With r2SCAN+rVV10, we obtain for an O atom (in O3; bonded to 2 O) of reacted O3 (turned into CH3O3 (with CH3 from the slab, on Si)) on (101)-oriented α-cristobalite SiO2 with 4.9 × 10¹⁴ surface Si-CH3 groups/cm² (coverage 0.61 per nm²) (remark: other products may be lower) a shortest bond length O-O of 1.42 Å, a longest bond length O-O of 1.46 Å and a height above the adsorbate-free surface's top heavy atom of -0.2 Å.